DFT results

## 4H-SiC (P63mc), Ti on Si's site next to interstitial H, 4H polytype, charge 0, spin 1/2, on the quasi-cubic site of Si, about Cs symmetry, nucleus: C with 3 Si at 1.83 to 1.85 Å and 1 Ti at 1.98 Å, 1.98 Å from the atom with the most spin, mean of 2 alike
DD-PBE0 on HSE06 geometries results
remark: this charge is never the stable one
A_iso(¹³C): -8.10 MHz
axial component b of the carbon-13 hyperfine tensor (A∥ = a + 2b): -0.70 MHz
N↑ − N↓ in the atom's Voronoi cell: 0.001 electrons

## C (Fd-3m), magnesium–aluminum defect pair (Mg_C–Al_C), charge +1, spin 1, about C3v symmetry, nucleus: C with 3 C at 1.49 to 1.51 Å and 1 Mg at 1.99 Å, with the most spin, mean of 3 alike
PBEsol on HSE06 geometries results
A_iso(¹³C): 36.9 MHz
axial component b of the carbon-13 hyperfine tensor (A∥ = a + 2b): 21.8 MHz
N↑ − N↓ in the atom's Voronoi cell: 0.376 electrons